[DFT-PBE] rhombohedral ordered Sc0.5In0.5N [R-3m], (11-20) surface plane, film thickness 6.5 Å (remark: doubtful: it includes the strain energy of another functional's geometry): surface energy σ = 1.84 J m-2
[DFT (LDA)] GaAlNAs [P3m1], (11-20) surface, 5.3 Å film: CBM depth below vacuum = 4.43 eV
[mBJ] rhombohedral SnGe3Si2N8 [R3m], Al incorporated on the Si sublattice (AlSi) (6-fold site), substitution level 1/4 (remark: doubtful): total spin moment per cell = 1 μ_B
[DFT-PBE] monoclinic ordered Sn0.25Si0.25Ge0.5 [Cm]: elastic-constant Debye temperature TD = 323.0 K
[RPBE] orthorhombic ordered Ge0.5Si0.5O2 [Cmmm], (100) surface plane, film thickness 15.3 Å: CBM depth below vacuum = 5.24 eV
[PET-OMAD-S (machine-learned potential)] bcc molybdenum, (001) surface plane, film thickness 9.5 Å: surface energy σ = 3.54 J m-2 [measured: Mo (bcc, Im-3m): mean surface energy 2.2 J/m²]
[DFT-PBE] tetragonal SrPb2Ti3O9 [P4mm], vanadium incorporated on the Ti sublattice (site 1 of 3), doped with 16.7% vanadium: lattice parameter a = 3.844 Å, lattice parameter c = 13.77 Å, average bond length at the dopant site (5 nearest neighbors) = 1.903 Å, relative change in volume per atom = 0.489 %
[DFT-PBE] fluorite europium(II) fluoride: highest spin magnetic moment among all atomic sites = 6.825 μ_B
[PET-MAD-S 1.6 (machine-learned potential)] tetragonal LuB2C2 [P4/mbm]: isotropic shear modulus μ (Hill approximation) = 100.5 GPa, Hill-averaged Young's modulus = 251.1 GPa, elastic stiffness constant C11 = 433.2 GPa, elastic stiffness constant C12 = 200.8 GPa, elastic stiffness constant C13 = 44.55 GPa, elastic stiffness constant C33 = 213.1 GPa
[PET-OMat-S (machine-learned potential)] orthorhombic YTlGe [Cmcm]: formation energy from the elements = -0.40 eV per atom
[DFT-PBEsol] lonsdaleite silicon, (0001) surface plane, film thickness: 6.3 Å, termination: H: CBM depth below vacuum = 3.63 eV
[DFT-r2SCAN] tetragonal SnSi2Ge3 [I-4m2], neutral Sn-site vacancy (VSn), 30-atom simulation cell, with respect to the elemental phases (remark: doubtful: it includes the strain energy of another functional's geometry): ΔEf = 1.83 eV
[DFT-r2SCAN] tetragonal Li3PS4 (lithium thiophosphate) [I-42m], (100) surface plane, film thickness 8.3 Å: CBM depth below vacuum = 3.60 eV
[DFT-PBEsol] tetragonal NbNiAl2 [I-4m2], Ta incorporated on the Nb sublattice (TaNb), doped with 11.1% tantalum: D(E) averaged from about 0.4 eV below to about 0.4 eV above EF = 0.800 states/eV per atom
[MS2] wurtzite cadmium telluride, (10-10) surface plane, film thickness 11.9 Å: ionization energy = 5.38 eV [measured: CdTe (F-43m): ionisation energy 5.7 eV]
[LAK] cubic ordered BeSe0.25S0.75 [P-43m]: formation energy from the elements = -1.12 eV per atom